{"formula": "SnCuNaTe2", "sg": "Pnma", "xc": "r²SCAN+rVV10", "enthalpy of formation [eV per atom]": -0.4}
{"formula": "Bi3NbV2O12", "sg": "P-4", "xc": "r²SCAN", "enthalpy of formation [eV per atom]": -2.2}
{"formula": "CdMnSn2O7", "sg": "Cmcm", "xc": "r²SCAN", "enthalpy of formation [eV per atom]": -1.8}
{"formula": "Ti8O15", "sg": "C2/m", "xc": "r²SCAN", "enthalpy of formation [eV per atom]": -3.3, "measured": "Ti8O15 (P-1): formation enthalpy = -7105 kJ/mol (298 K)"}
{"formula": "WSrN2", "sg": "P63/mmc", "xc": "r²SCAN", "enthalpy of formation [eV per atom]": -0.8}
{"formula": "Ni8La15SrO32", "sg": "P1", "xc": "r²SCAN+U", "enthalpy of formation [eV per atom]": -3.0}
{"formula": "BeRb2SiTe2Se2", "sg": "Cc", "xc": "r²SCAN+rVV10", "enthalpy of formation [eV per atom]": -0.9}
{"formula": "CuZn4AlS6", "sg": "P21", "xc": "HSE", "enthalpy of formation [eV per atom]": -1.0}
{"formula": "SnCaTe2", "sg": "Fd-3m", "xc": "r²SCAN+rVV10", "enthalpy of formation [eV per atom]": -1.1}
{"formula": "Li3NaB4C4", "sg": "P-3m1", "xc": "HSE06+D3", "enthalpy of formation [eV per atom]": -0.4}
{"formula": "Au4Ta8N3", "sg": "P2/m", "xc": "r²SCAN", "enthalpy of formation [eV per atom]": -0.6}
{"formula": "Cs3SeS4", "sg": "C2", "xc": "r²SCAN+rVV10", "enthalpy of formation [eV per atom]": -0.9}